Simulation summary

We ran PET-MAD-S 1.6 (machine-learned potential) on LiNaAg<sub>2</sub>I<sub>4</sub> (space group I-42m, no. 121) and found that its volume is 37 Å³/atom. We ran GGA-PBEsol on Ge<sub>5</sub>SSe<sub>2</sub>Te<sub>2</sub> (space group R-3m, no. 166) and found that its shear modulus (Hill average) is 47.65 GPa, its Young's modulus (Hill average) is 114.0 GPa, its elastic constant C11 is 122.1 GPa, its elastic constant C12 is 26.32 GPa, its elastic constant C13 is 41.24 GPa and its elastic constant C33 is 101.9 GPa. We ran HSE on Ti<sub>3</sub>Zn<sub>2</sub>In (space group Cmmm, no. 65) and found that its density of states within about 0.2 eV of the Fermi level is 0.350 states/eV per atom, its spin polarisation near the Fermi level is 14.74 % and its largest spin moment on one atom is 1.109 μB. When ordered Pt<sub>5</sub>Si<sub>0.5</sub>Ge<sub>0.5</sub> (space group P-1, no. 2) is calculated with GGA-PBEsol, the volume is 15 Å³/atom.